First-principles data

cubic SnHfO$_3$ (Pm-3m) / PBE+U / elastic constant C44 65.00 GPa / Poisson's ratio (Hill average) 0.288 / longitudinal speed of sound in a polycrystal 5.858 km/s / transverse speed of sound in a polycrystal 3.197 km/s / elastic Debye temperature 438.8 K
trigonal ordered In$_{0.5}$Ga$_{0.5}$N (P3m1), P3m1 order with 25% unlike pairs / LDA / lattice constant a 3.324 Å / lattice constant c 10.92 Å / density 6.754 g/cm³ / mean distance to the nearest neighbour 1.993 Å